First-principles data

According to r2SCAN meta-GGA, the nearest metal to an H on metal at an O vacancy holding one H (charge +1) in amorphous InGaZnO_x (In/Ga/Zn molar ratio 3/1/2) (remark: such values missed their lab check; a learned potential made the glass; some sites include a lasting rearrangement of the glass) has a ⁶⁷Zn nuclear quadrupole coupling constant C_Q (mean absolute value, 8 sites with Zn in that position) of 17.8 MHz, a smallest magnitude of C_Q = e²qQ/h for ⁶⁷Zn among 8 sites where the species is Zn of 7.1 MHz, an unsigned ⁶⁷Zn QCC (C_Q), max. over 8 Zn sites of 34.3 MHz and a 1σ variation over 8 Zn sites in the unsigned ⁶⁷Zn NMR quadrupolar coupling C_Q of 8.1 MHz.